Relaxed structures from a DFT study of a free-standing 0.95 nm diameter [001] nanowire of TiSi2 (Cmcm); 18 atoms per repeat

They can include metastable forms, forms that only their symmetry keeps from distorting, and reference structures, such as a clean host or a free molecule. Many lattices were held, and may come from another functional.

A wire (12 Si and 6 Ti atoms), relaxed in PBEsol:
18
Lattice="3.5661 0 0 0 20.3 0 0 -10.15 17.5803" pbc="T F F"
Si 2.675 5.075 5.304
Si 0.892 3.259 5.403
Si 0.892 6.891 5.404
Ti 0.892 1.576 7.33
Ti 0.892 5.076 7.293
Ti 0.892 8.575 7.33
Si 2.675 3.261 7.505
Si 2.675 6.888 7.505
Si 0.892 3.247 9.311
Si 0.892 6.902 9.311
Ti 2.675 1.457 9.528
Ti 2.675 8.694 9.528
Ti 2.675 5.075 9.706
Si 0.892 1.587 11.436
Si 0.892 8.563 11.436
Si 2.675 3.227 11.538
Si 2.675 6.923 11.538
Si 0.892 5.075 11.815

A wire (12 Si and 6 Ti atoms), relaxed in r2SCAN:
18
Lattice="3.5661 0 0 0 20.3 0 0 -10.15 17.5803" pbc="T F F"
Si 2.675 5.075 5.298
Si 0.892 3.264 5.385
Si 0.892 6.886 5.386
Ti 0.892 1.562 7.307
Ti 0.892 5.075 7.286
Ti 0.892 8.588 7.307
Si 2.675 3.249 7.511
Si 2.675 6.901 7.511
Si 0.892 3.228 9.3
Si 0.892 6.922 9.3
Ti 2.675 1.418 9.535
Ti 2.675 8.732 9.535
Ti 2.675 5.075 9.713
Si 0.892 1.584 11.459
Si 2.675 3.206 11.538
Si 2.675 6.944 11.538
Si 0.892 8.566 11.459
Si 0.892 5.075 11.855
